Simulation summary

We ran r2SCAN on Fe5Mn2V in I4/mmm and found that its mean Bader basin volume (V) is 10.2 Å³, its mean Bader basin volume (Mn) is 12.3 Å³ and its mean Bader basin volume (Fe) is 12.8 Å³.

We ran r2SCAN+U on CaCl6CsNp in P-31c and found that its mean Bader basin volume (Cs) is 40.4 Å³, its mean Bader basin volume (Ca) is 13.2 Å³, its mean Bader basin volume (Np) is 21.6 Å³ and its mean Bader basin volume (Cl) is 36.9 Å³.

When FeIr6Ti in P4/mmm is calculated with r2SCAN, the mean Bader basin volume (Ti) is 8.3 Å³, the mean Bader basin volume (Fe) is 9.0 Å³ and the mean Bader basin volume (Ir) is 15.9 Å³.

When Mn5O16Ti3 in Cm is calculated with r2SCAN+U, the mean Bader basin volume (Mn) is 6.8 Å³, the mean Bader basin volume (Ti) is 6.8 Å³ and the mean Bader basin volume (O) is 12.4 Å³.

When CoGa3Ti12 in Pmm2 is calculated with r2SCAN, the mean Bader basin volume (Ti) is 13.7 Å³, the mean Bader basin volume (Co) is 21.6 Å³ and the mean Bader basin volume (Ga) is 23.0 Å³.

We ran r2SCAN+U on Ca2O6VZr in C2/m and found that its mean Bader basin volume (Ca) is 11.9 Å³, its mean Bader basin volume (Zr) is 9.8 Å³, its mean Bader basin volume (V) is 6.7 Å³ and its mean Bader basin volume (O) is 13.2 Å³.

We ran r2SCAN on Au9Ca2Pd3 in C222 and found that its mean Bader basin volume (Ca) is 13.1 Å³, its mean Bader basin volume (Pd) is 16.4 Å³ and its mean Bader basin volume (Au) is 20.8 Å³.

We ran r2SCAN on O6PoPtSr in P312 and found that its mean Bader basin volume (Sr) is 17.8 Å³, its mean Bader basin volume (Pt) is 12.3 Å³, its mean Bader basin volume (Po) is 12.8 Å³ and its mean Bader basin volume (O) is 15.3 Å³.